DFT results

Q: What does DD-RSH-CAM give for a sodium-on-indium substitution (NaIn) in ordered In$_{0.25}$Al$_{0.75}$As (P$\bar{4}$3m) (an ordered alloy)?
A: The distance from the Na atom to its nearest neighbour, As (charge 0) is 2.70 Å, the displacement of the Na atom from the lattice site (charge 0) is 0.26 Å, the distance from the Na atom to its nearest neighbour, As (charge -1) is 2.66 Å and the displacement of the Na atom from the lattice site (charge -1) is 0.21 Å.